{"formula": "free pair of neutral hydrogen and iridium atoms", "case": "zero of energy at infinitely separated atoms, lowest electronic state obtained", "xc": "scalar-relativistic LDA", "remark": "not checked against measurements", "interaction energy at a separation of 0.07 Å [eV]": 8346.3, "interaction energy at a separation of 0.1 Å [eV]": 4749.7, "interaction energy at a separation of 0.125 Å [eV]": 3247.3, "interaction energy at a separation of 0.15 Å [eV]": 2320.5, "interaction energy at a separation of 0.2 Å [eV]": 1287.3, "interaction energy at a separation of 0.25 Å [eV]": 782.9}
{"formula": "a-InGaZnO4 (cooling rate 270 K/ps)", "case": "O atom (bonded to 1 Ga and 3 Zn at 1.83 to 2.24 Å), pristine structure from quench run 3", "xc": "LAK on r2SCAN geometries", "remark": "such values missed their lab check; a learned potential made the glass", "¹⁷O NMR quadrupolar coupling parameter C_Q [MHz]": -3.01}
{"formula": "self-trapped-hole peroxide state (q = +2) in a-In-Ga-Zn-O with In:Ga:Zn = 1:3:2", "case": "on atoms within a few Å of an O site at the top of the valence band, originally bonded to Ga at 1.91 Å, Zn at 1.94 Å, In at 2.02 Å, Fermi level at the conduction band minimum, against the perfect film", "xc": "HSE06", "remark": "a learned potential made the glass; not checked against measurements, and a related check on crystals missed; one site in one model", "formation energy in charge state +2 [eV]": 4.63}
{"formula": "AlCl3F(a) → AlCl2F(a) + Cl(a) on RhAl(110)-Al/Rh", "xc": "harmonic transition-state theory on rev-vdW-DF2", "remark": "this method missed its lab check on barriers", "log10 of the forward rate constant in s⁻¹ at 200 °C": 7.6, "log10 of the forward rate constant in s⁻¹ at 300 °C": 8.5, "log10 of the forward rate constant in s⁻¹ at 400 °C": 9.0, "log10 of the reverse rate constant in s⁻¹ at 300 °C, per site at unit coverages": 5.7}
{"formula": "conversion of adsorbed CH3N(CH3)CH2CHN(CH3)CH3 and adsorbed oxygen into adsorbed CH3N(CH3)CHCHN(CH3)CH3 and adsorbed OH on Co(0001)", "xc": "harmonic transition-state theory on rev-vdW-DF2", "remark": "this method missed its lab check on barriers", "common logarithm of the rate constant of the forward reaction in s⁻¹ per site, at 200 °C and unit coverages": 3.0, "common logarithm of the rate constant of the forward reaction in s⁻¹ per site, at 300 °C and unit coverages": 4.8, "common logarithm of the rate constant of the forward reaction in s⁻¹ per site, at 400 °C and unit coverages": 6.1, "log10 of the reverse rate constant in s⁻¹ at 300 °C, per site at unit coverages": 4.3}
{"formula": "the gas-phase dissociative ionization e⁻ + OsI → Os⁺ + I + 2 e⁻", "xc": "r2SCAN-D4//ωB97X-D3(BJ)", "remark": "not checked against measurements; an electronic state is unsure", "thermochemical threshold at 0 K [eV]": 11.02}
{"formula": "N2 adsorbed on the clean Ru(0001) surface", "case": "associative (non-dissociative) adsorption at 0.99 nm⁻²", "xc": "r2SCAN+rVV10 in VASP", "remark": "this method missed its lab check", "adsorption energy, defined as E(adsorbate/surface) − E(surface) − E(free adsorbate) [eV]": -0.84}
{"formula": "first transition state in the aqueous cleavage of the Hf-N bond of Hf(OH)3-NHHf(OH)3 (a cluster model of the oxidised surface of a nitride of Hf) by HF2⁻", "case": "3 further explicit waters, etchant at 1 mol/L, a path on which the metal first binds the new group; at this point: Hf-F forms", "xc": "B3LYP-D4/C-PCM", "Hf–N distance to the leaving group [Å]": 2.248, "imaginary-mode frequency ν_i (magnitude) [1/cm]": 112, "d(Hf–F) of the forming bond [Å]": 3.026, "angle between the incoming and leaving groups at the reaction center [degrees]": 84}
{"formula": "the gas-phase reaction Ni(CO)4 → Ni(CO)3 + CO", "xc": "PBE0-D3(BJ)", "remark": "the same calculation in ωB97M-V missed its lab check", "Δ_rH(298 K) [kJ/mol]": 111.9, "ΔS_reaction (T = 298 K, P = 1 bar) [J/(mol K)]": 160}
{"formula": "gas-phase dissociation Cu(acac)(N2)⁻ → Cu(N2)⁻ + acac", "case": "acac: acetylacetonato", "xc": "ωB97M-V//ωB97X-D3(BJ)", "remark": "not checked against measurements; the ion is at best metastable", "dissociation energy at 0 K [eV]": 2.72}
{"formula": "Si-N hydrolysis step in acidic wet etching of SiCN (modeled by the Si(NH2)3-NHSi(CH3)3 cluster) with aqueous H3O⁺", "case": "3 added explicit waters, c(etchant) = 1 mol/L, associative path instead of the lowest path located", "xc": "ωB97M-V/SMD//B3LYP-D4", "remark": "this method missed its lab check; the vibrations don't confirm a saddle; ωB97M-V's Si-N barriers are far below those from measured etch rates", "largest free energy barrier at 25 °C measured from the reactants or any preceding minimum [kJ/mol]": 32.4}
{"formula": "beta-Si3N4 (0001) (clean surface)", "case": "surface Si atom (bonded to 3 N, and to Cl of the adsorbate; 0.2 Å below the adsorbate-free surface's top heavy atom) beside reacted AlMe2Cl (split into Al (on N), 2 × CH3 (on Si) and Cl (on Si)), coverage 0.67 × 10¹⁴ cm⁻²", "xc": "r2SCAN on r2SCAN+rVV10 geometries", "remark": "the surface is metastable, as it has a lower form; other products may be lower", "ground-state Bader charge of Si [e]": 3.02, "final-state partial charge on Si from Bader analysis, including the charge of the core hole [e]": 2.80}